Calculated properties

DFT-HSE06 run on MgO (Fm-3m), missing oxygen atom next to fluorine substituting for oxygen (VO–FO) finished: pairing energy for (F_{O}–v_{O}) (q = +3) formed from F_{O} (q = +1) + v_{O} (q = +2) (energy cost of separating the pair) = -0.84 eV, pairing energy for (F_{O}–v_{O}) (q = +2) formed from F_{O} (q = +1) + v_{O} (q = +1) (energy cost of separating the pair) = -0.44 eV, pairing energy for (F_{O}–v_{O}) (q = +1) formed from F_{O} (q = +1) + v_{O} (q = 0) (energy cost of separating the pair) = 0.04 eV
r2SCAN with HSE06 band edges run on anti-bixbyite Mg3P2, aluminum substituting for magnesium (AlMg), Δμ at the growth limit of lowest defect ΔHf finished: formation energy (EF = Eg/2) = 0.00 eV
DFT-HSE06 run on Sr2MnSb2 (Pnma), (010) surface, terminated by SrSb over Mn, from the bulk band edges finished: VBM depth below vacuum = 4.05 eV
r2SCAN with HSE06 band edges run on KNaNdTaO5 (P4/nmm), sodium antisite on the potassium site (NaK) finished: PL band width W(300 K) for electron capture by the +1 state = 0.80 eV
DFT-r2SCAN run on MgAl2 (I41/amd), (103) surface, terminated by MgAl2 over MgAl2, pattern: 1 of 2 that end so finished: displacement of surface aluminum atoms away from the middle of the slab = -0.16 Å, displacement of surface magnesium atoms away from the middle of the slab = -0.06 Å
r2SCAN with HSE06 band edges run on BaSi4O9 (P-6c2), F on O's site, site 6k at 0.4 0.26 0.25 finished: (+/-) level relative to the valence band maximum = 3.91 eV, (+/-) level's depth below the conduction band minimum = 2.28 eV
r2SCAN+rVV10 with HSE06 band edges run on SrTeSe2 (Pm), missing selenium atom (VSe), Wyckoff position 2c at (-0.01, 0.25, 0.65), growth conditions giving the defect its lowest formation energy (remark: further charges may be stable) finished: formation energy at the VBM for charge state +2 = 1.05 eV, formation energy at the VBM for charge state 0 = 1.14 eV, formation energy at the VBM for charge state -2 = 2.41 eV
r2SCAN+rVV10 run on Y3C (Immm), (011) surface, terminated by half a plane of Y over Y and C finished: displacement of surface yttrium atoms away from the middle of the slab = -0.24 Å